Calculations on Mg on Si's site next to a vacancy of N in beta-Si3N4 [P63/m] (charge -2, spin 1/2, on the N site with 3 Si at a mean 1.73 Å, about Cs symmetry, nucleus: N with 3 Si at 1.72 to 1.78 Å, 1.78 Å from the atom with the most spin, mean of 2 alike) with r2SCAN on HSE06 geometries (remark: in a test radical the isotropic part was over 25% off the all-electron value) yield a ¹⁴N isotropic hyperfine coupling constant of 20.6 MHz and a ¹⁴N anisotropic hyperfine constant b (A∥ = a + 2b) of 2.11 MHz.

With DD-PBE0 on HSE06 geometries, we obtain for a defect pair of the silicon vacancy and the hydrogen interstitial (V_Si–H_i) in sinoite (disilicon dinitride oxide) (charge -2, spin 1/2, about C1 symmetry, nucleus: N with 3 Si at 1.72 to 1.75 Å, 2.65 Å from the atom with the most spin) a ¹⁴N isotropic hyperfine coupling constant of 9.41 MHz, a ¹⁴N anisotropic hyperfine constant b (A∥ = a + 2b) of 4.27 MHz, an e²Qq/h (¹⁴N) of -1.96 MHz and a spin density integrated over the atom's Voronoi cell of 0.073 electrons.

Calculations on C on O's site next to N on O's site in alpha-Al2O3 [R-3c] (charge +1, spin 1, about C1 symmetry, nucleus: N with 1 C at 1.37 Å and 3 Al at 1.90 to 2.05 Å, part of the defect, 1.37 Å from the atom with the most spin) with DD-PBE0 on HSE06 geometries (remark: the ground state is unsure) yield a ¹⁴N isotropic hyperfine coupling constant of 3.78 MHz, a ¹⁴N anisotropic hyperfine constant b (A∥ = a + 2b) of 5.63 MHz, an e²Qq/h (¹⁴N) of 1.82 MHz and a spin density integrated over the atom's Voronoi cell of 0.370 electrons.

Calculations on Al on Ga's site next to interstitial N in wurtzite GaN [P63mc] (charge 0, spin 1/2, about C1 symmetry, nucleus: N with 1 N at 1.36 Å, 2 Ga at 1.89 to 1.95 Å and 1 Al at 2.15 Å, part of the defect, 1.36 Å from the atom with the most spin) with DD-PBE0 on HSE06 geometries yield a ¹⁴N isotropic hyperfine coupling constant of 5.68 MHz, a ¹⁴N anisotropic hyperfine constant b (A∥ = a + 2b) of 14.7 MHz, an e²Qq/h (¹⁴N) of -4.35 MHz and a spin density integrated over the atom's Voronoi cell of 0.260 electrons.

With PBEsol on HSE06 geometries, we obtain for interstitial H next to interstitial N in wurtzite AlN [P63mc] (charge -1, spin 1/2, about Cs symmetry, nucleus: N with 4 Al at 1.76 to 1.94 Å and 1 N at 2.00 Å, part of the defect and with the most spin) (remark: this charge is never the stable one) a ¹⁴N isotropic hyperfine coupling constant of 24.5 MHz, a ¹⁴N anisotropic hyperfine constant b (A∥ = a + 2b) of 28.6 MHz, an e²Qq/h (¹⁴N) of 2.97 MHz and a spin density integrated over the atom's Voronoi cell of 0.514 electrons.

With DD-PBE0 on HSE06 geometries, we obtain for the nitrogen–vacancy centre (NC–VC) in diamond (carbon) (charge -1, spin 1, about C3v symmetry, nucleus: N with 3 C at 1.47 Å, part of the defect, 2.74 Å from the atom with the most spin) a ¹⁴N isotropic hyperfine coupling constant of -2.49 MHz, a ¹⁴N anisotropic hyperfine constant b (A∥ = a + 2b) of 0.11 MHz, an e²Qq/h (¹⁴N) of -7.27 MHz and a spin density integrated over the atom's Voronoi cell of 0.010 electrons.

With DFT-HSE06, we obtain for Ge on In's site next to N on O's site in bixbyite In2O3 [Ia-3] (charge +1, spin 1/2, on the In site with 6 O at a mean 2.18 Å, about C1 symmetry, nucleus: N with 1 Ge at 1.96 Å and 3 In at 2.21 to 2.50 Å, part of the defect and with the most spin) (remark: this charge is never the stable one) a ¹⁴N isotropic hyperfine coupling constant of 25.8 MHz, a ¹⁴N anisotropic hyperfine constant b (A∥ = a + 2b) of 37.1 MHz, an e²Qq/h (¹⁴N) of 4.80 MHz, a nuclear quadrupole coupling asymmetry η of 0.49, a spin density integrated over the atom's Voronoi cell of 0.833 electrons and a site-projected net spin of s character (PAW sphere) of 0.020 electrons.

With PBEsol on HSE06 geometries, we obtain for the boron vacancy (VB) in BN (boron nitride) [F-43m, cubic] (charge -2, spin 1/2, about C3v symmetry, nucleus: N with 3 B at 1.52 Å, with the most spin) (remark: not a gapped ground state in this method) a ¹⁴N isotropic hyperfine coupling constant of 31.7 MHz, a ¹⁴N anisotropic hyperfine constant b (A∥ = a + 2b) of 22.8 MHz, an e²Qq/h (¹⁴N) of 0.33 MHz and a spin density integrated over the atom's Voronoi cell of 0.433 electrons.

With DFT-HSE06, we obtain for N on O's site next to N on O's site in InGaZnO4 [P2/m] (Ga and Zn ordered in rows, charge +3, spin 1/2, on the O site with 2 Ga and 2 Zn at a mean 1.99 Å and the O site with 1 Ga and 3 In at a mean 2.15 Å, about Cs symmetry, nucleus: N with 1 N at 1.18 Å and 1 In at 2.35 Å, part of the defect and with the most spin) a ¹⁴N isotropic hyperfine coupling constant of 10.7 MHz, a ¹⁴N anisotropic hyperfine constant b (A∥ = a + 2b) of 27.5 MHz, an e²Qq/h (¹⁴N) of 5.02 MHz, a nuclear quadrupole coupling asymmetry η of 0.15, a spin density integrated over the atom's Voronoi cell of 0.505 electrons and a site-projected net spin of s character (PAW sphere) of 0.009 electrons.

Calculations on nitrogen substituting for oxygen (NO) in HfSiO4 (hafnium orthosilicate) [I41/amd, tetragonal] (charge +2, spin 1/2, about C1 symmetry, nucleus: N with 1 O at 1.41 Å, 1 Si at 1.84 Å and 1 Hf at 2.19 Å, part of the defect and with the most spin) with PBEsol on HSE06 geometries (remark: a lower, rearranged state exists) yield a ¹⁴N isotropic hyperfine coupling constant of 24.3 MHz, a ¹⁴N anisotropic hyperfine constant b (A∥ = a + 2b) of 36.5 MHz, an e²Qq/h (¹⁴N) of -5.91 MHz and a spin density integrated over the atom's Voronoi cell of 0.695 electrons.

Calculations on a defect pair of fluorine substituting for oxygen and nitrogen substituting for oxygen (FO–NO) in monoclinic hafnium dioxide [P21/c, monoclinic] (charge +1, spin 1/2, on the O site with 3 Hf at a mean 2.08 Å and the O site with 3 Hf at a mean 2.08 Å, about C1 symmetry, nucleus: N with 3 Hf at 2.10 to 2.18 Å, part of the defect and with the most spin) with r2SCAN on HSE06 geometries (remark: this charge is never the stable one; in a test radical the isotropic part was over 25% off the all-electron value) yield a ¹⁴N isotropic hyperfine coupling constant of 40.4 MHz and a ¹⁴N anisotropic hyperfine constant b (A∥ = a + 2b) of 36.0 MHz.